DFT results

Ge₂Mn₂O₅ (P3̄m1) / LDA (remark: doubtful: it includes the strain energy of another functional's geometry) / formation energy: -1.36 eV/atom
Hf₂ZrS₅Se (P3m1), biaxially strained by +1.5% in the (0001) plane / PBE+D3(BJ) / volume: 22.6 Å³/atom
Ge₃Si₃N₈ (Imm2) / PET-OMat-S+D3(BJ) (machine-learned potential) / volume: 9.1 Å³/atom
ScAlN2 (P4/mmm), -0.8% biaxial strain in the (110) plane / PBEsol (remark: without LO-TO splitting) / highest zone-center phonon: 649 cm-1
indium monosulfide (InS), free-standing 2D crystal / PBEsol / theoretical smallest direct gap: 2.007 eV
CsCl-type ruthenium monosilicide / PW91 / density of states within about 0.2 eV of the Fermi level: 0.133 states/eV per atom
AgAuO (Cmme), at 2.5 GPa / PET-MAD-S 1.6 (machine-learned potential) / volume: 17.1 Å³/atom
AgBiTa4O12 (P-1), on the lattice of AgBiV4O12 / PBE / theoretical smallest direct gap: 2.264 eV
NiSi2 (Fm-3m), -1.5% uniaxial strain along [001] / LDA / theoretical band gap: 0.00 eV
TaCuCoAl (P4mm) / PBEsol / theoretical band gap: 0.00 eV
PbMnS3 (P63mc) / PBE / theoretical band gap: 0.00 eV
AuO2 (Fmmm), +3% biaxial strain in the (001) plane / r2SCAN+rVV10 / volume: 16.1 Å³/atom
ZrTaTi2Si4 (Pmmm) / PET-MAD-S 1.6 (machine-learned potential) / volume: 15.7 Å³/atom
Al4PAs2Sb (Pmm2), +2.4% uniaxial strain along [100] / PBE / volume: 24.6 Å³/atom
niobium nickel silicide Nb₇NiSi₈ (Pm) / r2SCAN / density of states within about 0.4 eV of the Fermi level: 0.433 states/eV per atom
GeSi₅N₈ (I4̄), uniaxially strained by +1.5% along [110] / LDA / energy relative to the unstrained cell: 2.492 meV/atom / uniaxial stress, positive in tension: 5.656 GPa